DFT results

alpha-Al2O3 (R-3c), interstitial Ta, in the growth that favours it most, with chemical potentials relative to the elements of 0 eV for Ta; r2SCAN with HSE06 band edges (remark: a lower state may be missing; an unsure finite-size correction; not checked against measurements); defect formation energy at the valence band maximum (q = +3) -3.93 eV
hydroxylated α-cristobalite SiO2(101) (single silanols, 4.9 OH/nm²), Si atom (in H3OSi; bonded to 2 H and O, and to O of the surface) of the adsorbed product of the step O-SiH2I* + H2O → O-SiH2(OH)* + HI (earlier: SiH2I2 binds at O-H and loses I as HI), 0.61 nm⁻² coverage; PBEsol ΔSCF on r2SCAN+rVV10 geometries (remark: its lab check passed, but had no case like this; the product may have lower forms); Si 2p3/2 core-level binding energy (CLBE, from the surface's pre-adsorption vacuum level, aligned to one measured peak) 107.70 eV; Si 2p3/2 CLS relative to the substrate component -0.70 eV
gaseous BOI⁺, doublet, cation of: iodooxoboron; ωB97X-D3(BJ); Hirshfeld atomic charge of B 0.36 e; Hirshfeld atomic charge of O -0.20 e; Hirshfeld atomic charge of I 0.84 e; Hirshfeld Nα − Nβ for the B atom -0.03; Hirshfeld Nα − Nβ for the O atom 0.16; Hirshfeld Nα − Nβ for the I atom 0.87
gaseous Re(NH2), name: amidorhenium; binary-encounter-Bethe (BEB) theory on Hartree-Fock orbitals with an ωB97M-V threshold (remark: not checked against measurements; Hartree-Fock's electronic state may differ from DFT's); total electron-impact ionization cross section at 50 eV 8.15 Å²; total electron-impact ionization cross section at 70 eV 8.31 Å²; total electron-impact ionization cross section at 100 eV 7.94 Å²; total electron-impact ionization cross section at 200 eV 6.24 Å²; total electron-impact ionization cross section at 500 eV 3.66 Å²; total electron-impact ionization cross section at 1000 eV 2.22 Å²
beta-silicon nitride, Ti dopant on a Si site, charge 0, atom: N with 2 Si at 1.71 Å and 1 Ti at 1.88 Å, 1.9 Å from the defect; DFT (r2SCAN); ground-state Bader charge of N -2.05 e; Bader charge difference Δq of N (defective minus pristine crystal) 0.26 e
solid Ru(C10H18N2P)2(nbd) (C10H18N2P has SMILES CC(C)(C)c1n[n-]c(C(C)(C)C)p1), molecular crystal, SG P-1, 2 f.u./primitive cell, disordered structure treated as ordered; rev-vdW-DF2 (remark: this method missed its lab check on differences between like compounds; this functional's sublimation energies depend on the pseudopotentials); E_sub (no ZPE or thermal corrections) 156.5 kJ mol⁻¹; ΔH_sub(298 K) estimated as ΔE_static − 2RT 151.5 kJ mol⁻¹; energy required to separate the crystal into isolated molecules frozen at their crystal geometry 165.2 kJ mol⁻¹; intramolecular energy change on going from the crystal conformation to the relaxed gas-phase conformation -8.7 kJ mol⁻¹
clean copper (111) surface, MoOF4 adsorbed, 0.88 nm² supercell; r2SCAN+rVV10; d(F_ads–Cu_surf), shortest 2.20 Å; adsorption-induced elongation of the molecule's longest-stretched Mo-F bond 6 %; net QTAIM (Bader) charge of the adsorbed species -0.89 e
a-InGaZnO4 at a low density of 5.53 g/cm³, O atom (neighbours Zn at 1.90 Å (which has 4 O), In at 2.09 Å (5 O), In at 2.10 Å (6 O); 2.92 Å from the defect) at an O vacancy (charge +1; the missing O was bonded to 2 In and 1 Zn; nearest metals In at 2.1 Å, In at 2.1 Å, Zn at 2.7 Å, Zn at 3.6 Å and Zn at 3.7 Å); HSE06 on r2SCAN geometries (remark: not checked against measurements; a learned potential made the glass; it may ionize in a larger cell; this form is never the stable one in HSE06); isotropic component of the ¹⁷O hyperfine tensor -65.0 MHz; smallest-magnitude ¹⁷O A-tensor principal component -58.0 MHz; intermediate-magnitude principal value of the ¹⁷O hyperfine tensor -58.3 MHz; principal ¹⁷O hyperfine coupling constant of largest magnitude -78.6 MHz